Calculated properties

[optB88-vdW] La3Mg [Pm-3m], (111) face, 14.5 Å thick film (remark: doubtful): average DOS within approximately ±0.2 eV of the Fermi level = 1.343 states/eV per atom
[RPBE] Au2NiPd [P4/mmm], (110) face, 4.1 Å thick film: average DOS within approximately ±0.2 eV of the Fermi level = 1.342 states/eV per atom, spin polarization near the Fermi level = -74.43 %, largest local magnetic moment (spin contribution) = 0.797 Bohr magnetons
[PBE] N3NbZr2 [P-3m1]: average DOS within approximately ±0.2 eV of the Fermi level = 0.370 states/eV per atom
[PBEsol] Co3Fe2 [I4/mmm], (001) face, 14.2 Å thick film: average DOS within approximately ±0.2 eV of the Fermi level = 0.704 states/eV per atom, spin polarization near the Fermi level = -58.39 %, largest local magnetic moment (spin contribution) = 2.724 Bohr magnetons